BaCm₂Si₂S₈ in Cc, No. 9 was studied in r²SCAN, where its electric field gradient Vzz at Ba equals 5.96 ×10²¹ V/m², its Ba quadrupolar asymmetry parameter ηQ equals 0.45, its magnitude of the Ba quadrupole coupling constant equals 34.0 MHz and its highest zero-field quadrupole resonance frequency of the Ba nuclei equals 17.6 MHz.

Sc5Ni2Au in I4/mcm was studied in r²SCAN, where its electric field gradient Vzz at Ni equals -4.27 ×10²¹ V/m², its Ni quadrupolar asymmetry parameter ηQ equals 0.18, its magnitude of the Ni quadrupole coupling constant equals 16.7 MHz and its highest zero-field quadrupole resonance frequency of the Ni nuclei equals 8.41 MHz.

KDy₂Cl₇ in P2₁/c, No. 14 was studied in r2SCAN+rVV10, where its electric field gradient Vzz at K equals 0.85 ×10²¹ V/m², its K quadrupolar asymmetry parameter ηQ equals 0.63, its magnitude of the K quadrupole coupling constant equals 1.24 MHz and its highest zero-field quadrupole resonance frequency of the K nuclei equals 0.657 MHz.

Within r²SCAN, KNa2RhH6 in P-3m1 is found to have an electric field gradient Vzz at K of -7.40 ×10²¹ V/m², a K quadrupolar asymmetry parameter ηQ of 0.00, a magnitude of the K quadrupole coupling constant of 10.8 MHz, a highest zero-field quadrupole resonance frequency of the K nuclei of 5.39 MHz, an electric field gradient Vzz at Na of 1.52 ×10²¹ V/m² and a Na quadrupolar asymmetry parameter ηQ of 0.00.

Within r2SCAN+rVV10, NpIBrF in R3m, No. 160 is found to have an electric field gradient Vzz at I of 5.93 ×10²¹ V/m², an I quadrupolar asymmetry parameter ηQ of 0.00, a magnitude of the I quadrupole coupling constant of 98.7 MHz, a highest zero-field quadrupole resonance frequency of the I nuclei of 29.6 MHz, an electric field gradient Vzz at Br of 2.81 ×10²¹ V/m² and a Br quadrupolar asymmetry parameter ηQ of 0.00.

Within r²SCAN, HfMoGe in Pnma, No. 62 is found to have an electric field gradient Vzz at Hf of 8.32 ×10²¹ V/m², a Hf quadrupolar asymmetry parameter ηQ of 0.41, a magnitude of the Hf quadrupole coupling constant of 678 MHz, a highest zero-field quadrupole resonance frequency of the Hf nuclei of 143 MHz, an electric field gradient Vzz at Mo of -6.63 ×10²¹ V/m² and a Mo quadrupolar asymmetry parameter ηQ of 0.63.

Within r²SCAN, Ti₄VGa₅ in P4/mmm, No. 123 is found to have an electric field gradient Vzz at V of 0.02 ×10²¹ V/m².

Rb₂AgCuBr₄Cl₂ in I4/mmm, No. 139 was studied in r2SCAN+U+rVV10, where its electric field gradient Vzz at Rb equals -0.10 ×10²¹ V/m², its Rb quadrupolar asymmetry parameter ηQ equals 0.00, its magnitude of the Rb quadrupole coupling constant equals 0.321 MHz, its highest zero-field quadrupole resonance frequency of the Rb nuclei equals 0.160 MHz, its electric field gradient Vzz at Ag equals -4.45 ×10²¹ V/m² and its Ag quadrupolar asymmetry parameter ηQ equals 0.00.

Within r²SCAN, La₂Ag₂Ti₃O₁₀ in I4/mmm, No. 139 is found to have an electric field gradient Vzz at Ag of -4.20 ×10²¹ V/m², an Ag quadrupolar asymmetry parameter ηQ of 0.00, an electric field gradient Vzz at La of 2.38 ×10²¹ V/m², a La quadrupolar asymmetry parameter ηQ of 0.00, a magnitude of the La quadrupole coupling constant of 11.8 MHz and a highest zero-field quadrupole resonance frequency of the La nuclei of 2.54 MHz.

Within r²SCAN, Zn₆Ga₁₂Al in R3̄, No. 148 is found to have an electric field gradient Vzz at Zn of 2.44 ×10²¹ V/m², a Zn quadrupolar asymmetry parameter ηQ of 0.67, a magnitude of the Zn quadrupole coupling constant of 7.20 MHz, a highest zero-field quadrupole resonance frequency of the Zn nuclei of 2.01 MHz, an electric field gradient Vzz at Al of 3.38 ×10²¹ V/m² and an Al quadrupolar asymmetry parameter ηQ of 0.00.

Within r²SCAN, ordered K₀.₅Na₀.₅NbO₃ in Pm, No. 6 is found to have an electric field gradient Vzz at K of -0.131 ×10²¹ V/m², a K quadrupolar asymmetry parameter ηQ of 0.05, a magnitude of the K quadrupole coupling constant of 0.191 MHz, a highest zero-field quadrupole resonance frequency of the K nuclei of 0.096 MHz, an electric field gradient Vzz at Na of 0.181 ×10²¹ V/m² and a Na quadrupolar asymmetry parameter ηQ of 0.00.

Within r2SCAN+rVV10, C₆H₁₇BClN in P2₁, No. 4 is found to have an electric field gradient Vzz at B of -2.19 ×10²¹ V/m², a B quadrupolar asymmetry parameter ηQ of 0.84, a magnitude of the B quadrupole coupling constant of 2.15 MHz, a highest zero-field quadrupole resonance frequency of the B nuclei of 1.19 MHz, an electric field gradient Vzz at N of -4.35 ×10²¹ V/m² and a N quadrupolar asymmetry parameter ηQ of 0.04.

Within r²SCAN, Ir₃CuGa₄ in I4/mmm, No. 139 is found to have an electric field gradient Vzz at Cu of 4.15 ×10²¹ V/m², a Cu quadrupolar asymmetry parameter ηQ of 0.00, a magnitude of the Cu quadrupole coupling constant of 22.1 MHz, a highest zero-field quadrupole resonance frequency of the Cu nuclei of 11.0 MHz, an electric field gradient Vzz at Ga of 6.57 ×10²¹ V/m² and a Ga quadrupolar asymmetry parameter ηQ of 0.21.

Within r²SCAN, Li₆Ag₅Zn in C2/m, No. 12 is found to have an electric field gradient Vzz at Zn of 1.33 ×10²¹ V/m², a Zn quadrupolar asymmetry parameter ηQ of 0.32, a magnitude of the Zn quadrupole coupling constant of 3.93 MHz and a highest zero-field quadrupole resonance frequency of the Zn nuclei of 1.16 MHz.

Within r²SCAN, VWRu in P4/nmm, No. 129 is found to have an electric field gradient Vzz at Ru of -1.11 ×10²¹ V/m², a Ru quadrupolar asymmetry parameter ηQ of 0.00, a magnitude of the Ru quadrupole coupling constant of 12.4 MHz and a highest zero-field quadrupole resonance frequency of the Ru nuclei of 3.72 MHz.

ordered Zr₀.₂₅Ti₀.₇₅N in Pm3̄m, No. 221 was studied in r²SCAN, where its electric field gradient Vzz at Zr equals 0.00 ×10²¹ V/m², its electric field gradient Vzz at Ti equals 0.43 ×10²¹ V/m², its Ti quadrupolar asymmetry parameter ηQ equals 0.00, its magnitude of the Ti quadrupole coupling constant equals 2.57 MHz and its highest zero-field quadrupole resonance frequency of the Ti nuclei equals 0.550 MHz.